Calculated properties

Crystal  Space group  Case  Method  Remark  Result
Pt2Co2SiGe3  No. 6  -  DFT (LDA)  -  energy of formation -0.43 eV per atom
spinel ZnCr2O4  -  biaxially strained by +2.4% in the (001) plane, cell otherwise fixed  DFT-PBEsol  not the ground state  net moment 0.86 μB per atom